compound; space group; case; functional; remark; result
Cu2ZnSnS4; I-4; -; DSH; -; "calculated widest band gap in the vicinity of the Fermi level 1.687 eV; calculated gap between the highest occupied and lowest unoccupied levels 1.687 eV"
V3SiC; Pnma; -; DFT-r2SCAN; -; near-Fermi-level density of states (DOS, window half-width ≈ 0.4 eV) 0.590 states/eV per atom
CoO2; R-3m; sheet, 4 layers; r2SCAN+D3(BJ); -; net magnetization 0.33 Bohr magnetons per atom
GeSi2; #141; (110) face, d_slab = 12.4 Å, hydrogen termination; HSE12s; -; calculated lowest direct band-gap energy E_dir 1.657 eV
C40 MoSi2; -; point defect Sb_{Mo}, on 1 of 9 sublattice sites; DFT-r2SCAN; -; "lattice constant a 4.675 Å; cell length c 6.608 Å; mean dopant–neighbour distance over the 10 closest atoms 2.762 Å; relative change in volume per atom 4.458 %"
Sr4In2N; I41/amd; -; vdW-DF3-opt2; -; near-Fermi-level density of states (DOS, window half-width ≈ 0.4 eV) 0.480 states/eV per atom
Pd4AgSn; #12; (100) face, film thickness 12.6 Å; DFT-r2SCAN; -; electron work function 4.43 eV
PtCu2Al; #12; neutral point defect Cu_{Pt}, 36-atom host supercell, chemical potentials taken from the elemental phases; DFT-r2SCAN; -; E_form 1.17 eV
Ba4PtP; #15; (001) face, film thickness 12.7 Å; r2SCAN+SOC; -; near-Fermi-level density of states (DOS, window half-width ≈ 0.2 eV) 0.863 states/eV per atom
Ca5AuZn4; #123; -; PET-OMat-S (machine-learned potential); -; formation energy per atom -0.35 eV per atom
Ca2InGaN2; #99; point defect Sn_{Ga}, on 1 of 4 sublattice sites; vdW-DF-C09; doubtful; near-Fermi-level density of states (DOS, window half-width ≈ 0.4 eV) 0.112 states/eV per atom
MgZn4S4Se; Imm2; (100) surface, 3.9 Å film; BEEF-vdW; -; calculated lowest direct band-gap energy E_dir 2.610 eV